La3Mn2N6 in I4/mmm by r²SCAN -> bulk modulus K 160 GPa
Tl2CO3 in C2/m by r2SCAN+rVV10 -> bulk modulus K 25 GPa
Nb5AlSb2 in I4/mcm by r²SCAN -> bulk modulus K 171 GPa
Sr4P in No. 43 by r2SCAN+rVV10 -> bulk modulus K 19 GPa
Li5In4 in No. 164 by r²SCAN -> bulk modulus K 36 GPa
HfTaSe4 in No. 12 by r2SCAN+rVV10 -> bulk modulus K 40 GPa
Ba2ZnGe2OS6 in P-421m by r²SCAN -> bulk modulus K 46 GPa
SrCaAuSi3 in No. 69 by r²SCAN -> bulk modulus K 73 GPa
GaTiTaO6 in No. 102 by r²SCAN -> bulk modulus K 236 GPa
potassium vanadyl phosphate (KVO(PO4)) in No. 19 by r2SCAN+U -> bulk modulus K 40 GPa
K6Na3GaSb4 in No. 194 by r2SCAN+rVV10 -> bulk modulus K 20 GPa
Li5Sn2 in No. 166 by r²SCAN -> bulk modulus K 32 GPa
BaIn2CrF8 in No. 2 by r2SCAN+U -> bulk modulus K 42 GPa
Au4Sb in I4/m by r²SCAN -> bulk modulus K 123 GPa
Y2Ni4RhGe3 in No. 115 by r²SCAN -> bulk modulus K 143 GPa
TbPtAl in No. 62 by r²SCAN -> bulk modulus K 122 GPa
C16H10AuN6NaS6 in No. 14 by r2SCAN+rVV10 -> bulk modulus K 14 GPa
Rh4Ge3P in No. 6 by r²SCAN -> bulk modulus K 180 GPa
Sc3Si5 in No. 43 by r²SCAN -> bulk modulus K 96 GPa
BaAg2SnTeS3 in No. 1 by r2SCAN+rVV10 -> bulk modulus K 32 GPa
Ir4CuGa3 in No. 139 by r²SCAN -> bulk modulus K 251 GPa
Ca3CuAg in No. 11 by r²SCAN -> bulk modulus K 32 GPa
Ba3Fe2NbO9 in No. 164 by r2SCAN+U -> bulk modulus K 158 GPa
Sc5Bi4 in I4/m by r2SCAN+rVV10 -> bulk modulus K 42 GPa